* 4H-carborundum [P6_3mc], interstitial oxygen adjacent to an aluminum dopant on a silicon site, in its lowest form at each charge: HSE06 (remark: not checked against measurements) thermodynamic transition level ε(+1/0) relative to the valence band maximum at a hydrostatic volumetric strain of -1.5% 0.278 eV, thermodynamic transition level ε(+1/0) relative to the valence band maximum at a hydrostatic volumetric strain of +1.5% 0.261 eV, CTL (+1/0) referenced to the valence band edge, -2% in-plane biaxial strain on (001) 0.172 eV, CTL (+1/0) referenced to the valence band edge, +2% in-plane biaxial strain on (001) 0.150 eV, thermodynamic transition level (+1/0) relative to the valence band maximum, uniaxial stress along [100] giving -1% strain, energetically preferred orientation 0.189 eV, thermodynamic transition level (+1/0) relative to the valence band maximum, uniaxial stress along [100] giving +1% strain, energetically preferred orientation 0.225 eV
* monoclinic hafnium dioxide [P2_1/c], tungsten dopant on a hafnium site adjacent to a tin dopant on a hafnium site, in its lowest form at each charge: HSE06 (remark: the supercell may bias an open shell's anisotropy; its two charges lie on unlike sites or axes; not checked against measurements) thermodynamic transition level ε(+1/0) relative to the valence band maximum at a hydrostatic volumetric strain of -1.5% 3.559 eV, thermodynamic transition level ε(+1/0) relative to the valence band maximum at a hydrostatic volumetric strain of +1.5% 3.520 eV, CTL (+1/0) referenced to the valence band edge, -2% in-plane biaxial strain on (001) 3.763 eV, CTL (+1/0) referenced to the valence band edge, +2% in-plane biaxial strain on (001) 3.368 eV, thermodynamic transition level ε(+1/0) relative to the valence band maximum, uniaxial stress along [100] giving -1% strain 3.578 eV, thermodynamic transition level ε(+1/0) relative to the valence band maximum, uniaxial stress along [100] giving +1% strain 3.483 eV
* alpha-aluminium oxide [R-3c], lanthanum dopant on an aluminum site adjacent to a gallium dopant on an aluminum site, in its lowest form at each charge: HSE06 (remark: its two charges lie on unlike sites or axes; not checked against measurements) thermodynamic transition level ε(0/-2) relative to the valence band maximum at a hydrostatic volumetric strain of -1.5% 7.471 eV, thermodynamic transition level ε(0/-2) relative to the valence band maximum at a hydrostatic volumetric strain of +1.5% 7.199 eV, CTL (0/-2) referenced to the valence band edge, +2% in-plane biaxial strain on (001) 6.775 eV, thermodynamic transition level (0/-2) relative to the valence band maximum, uniaxial stress along [100] giving -1% strain, energetically preferred orientation 7.354 eV, thermodynamic transition level (0/-2) relative to the valence band maximum, uniaxial stress along [100] giving +1% strain, energetically preferred orientation 7.209 eV
* zinc-blende gallium monoarsenide, arsenic monovacancy adjacent to a silicon dopant on an arsenic site, in its lowest form at each charge: HSE06 (remark: the pair may not be bound) thermodynamic transition level ε(0/-2) relative to the valence band maximum at a hydrostatic volumetric strain of -1.5% 1.008 eV, thermodynamic transition level ε(0/-2) relative to the valence band maximum at a hydrostatic volumetric strain of +1.5% 1.123 eV, E_v-referenced 0/-2 charge-state transition energy at -2% biaxial strain in the (001) plane, most favourable orientation 0.744 eV, thermodynamic transition level (0/-2) relative to the valence band maximum, uniaxial stress along [110] giving -1% strain, energetically preferred orientation 0.975 eV, thermodynamic transition level (0/-2) relative to the valence band maximum, uniaxial stress along [110] giving +1% strain, energetically preferred orientation 1.045 eV
* diamond cubic Si [Fd-3m], Se on Si's site next to Te on Si's site, in its lowest form at each charge: HSE06 thermodynamic transition level ε(+2/+1) relative to the valence band maximum at a hydrostatic volumetric strain of -1.5% 0.747 eV, thermodynamic transition level ε(+2/+1) relative to the valence band maximum at a hydrostatic volumetric strain of +1.5% 0.768 eV, E_v-referenced +2/+1 charge-state transition energy at -2% biaxial strain in the (001) plane, most favourable orientation 0.597 eV, E_v-referenced +2/+1 charge-state transition energy at +2% biaxial strain in the (001) plane, most favourable orientation 0.555 eV, thermodynamic transition level (+2/+1) relative to the valence band maximum, uniaxial stress along [110] giving -1% strain, energetically preferred orientation 0.684 eV, thermodynamic transition level (+2/+1) relative to the valence band maximum, uniaxial stress along [110] giving +1% strain, energetically preferred orientation 0.733 eV
* rutile SnO2 [P42/mnm], Co on Sn's site, in its lowest form at each charge: HSE06 (remark: the supercell may bias an open shell's anisotropy; not checked against measurements) thermodynamic transition level ε(0/-1) relative to the valence band maximum at a hydrostatic volumetric strain of -1.5% 1.244 eV, thermodynamic transition level ε(0/-1) relative to the valence band maximum at a hydrostatic volumetric strain of +1.5% 0.983 eV, CTL (0/-1) referenced to the valence band edge, -2% in-plane biaxial strain on (001) 1.330 eV, CTL (0/-1) referenced to the valence band edge, +2% in-plane biaxial strain on (001) 0.924 eV, thermodynamic transition level ε(0/-1) relative to the valence band maximum, uniaxial stress along [100] giving -1% strain 1.134 eV, thermodynamic transition level ε(0/-1) relative to the valence band maximum, uniaxial stress along [100] giving +1% strain 1.091 eV
* low quartz (silicon(IV) oxide), tin dopant on a silicon site adjacent to a fluorine dopant on an oxygen site, in its lowest form at each charge: HSE06 (remark: the supercell may bias an open shell's anisotropy; not checked against measurements) thermodynamic transition level ε(+1/0) relative to the valence band maximum at a hydrostatic volumetric strain of -1.5% 3.739 eV, thermodynamic transition level ε(+1/0) relative to the valence band maximum at a hydrostatic volumetric strain of +1.5% 3.574 eV, CTL (+1/0) referenced to the valence band edge, -2% in-plane biaxial strain on (001) 3.848 eV, CTL (+1/0) referenced to the valence band edge, +2% in-plane biaxial strain on (001) 3.414 eV, thermodynamic transition level (+1/0) relative to the valence band maximum, uniaxial stress along [100] giving -1% strain, energetically preferred orientation 3.742 eV, thermodynamic transition level (+1/0) relative to the valence band maximum, uniaxial stress along [100] giving +1% strain, energetically preferred orientation 3.615 eV
* zirconium(IV) silicate (ZrSiO4) [I4_1/amd], fluorine dopant on an oxygen site adjacent to an aluminum dopant on a silicon site, in its lowest form at each charge: HSE06 (remark: the supercell may bias an open shell's anisotropy; not checked against measurements) thermodynamic transition level ε(+1/0) relative to the valence band maximum at a hydrostatic volumetric strain of -1.5% 0.193 eV, thermodynamic transition level ε(+1/0) relative to the valence band maximum at a hydrostatic volumetric strain of +1.5% 0.227 eV, CTL (+1/0) referenced to the valence band edge, -2% in-plane biaxial strain on (001) 0.177 eV, CTL (+1/0) referenced to the valence band edge, +2% in-plane biaxial strain on (001) 0.229 eV, thermodynamic transition level (+1/0) relative to the valence band maximum, uniaxial stress along [100] giving -1% strain, energetically preferred orientation 0.178 eV, thermodynamic transition level (+1/0) relative to the valence band maximum, uniaxial stress along [100] giving +1% strain, energetically preferred orientation 0.193 eV
* wurtzite AlN [P63mc], Hf on Al's site next to Ti on Al's site, in its lowest form at each charge: HSE06 (remark: its two charges lie on unlike sites or axes; not checked against measurements) thermodynamic transition level ε(+1/0) relative to the valence band maximum at a hydrostatic volumetric strain of -1.5% 4.181 eV, thermodynamic transition level ε(+1/0) relative to the valence band maximum at a hydrostatic volumetric strain of +1.5% 4.105 eV, CTL (+1/0) referenced to the valence band edge, -2% in-plane biaxial strain on (001) 4.238 eV, CTL (+1/0) referenced to the valence band edge, +2% in-plane biaxial strain on (001) 3.996 eV, thermodynamic transition level (+1/0) relative to the valence band maximum, uniaxial stress along [100] giving -1% strain, energetically preferred orientation 4.129 eV, thermodynamic transition level (+1/0) relative to the valence band maximum, uniaxial stress along [100] giving +1% strain, energetically preferred orientation 4.102 eV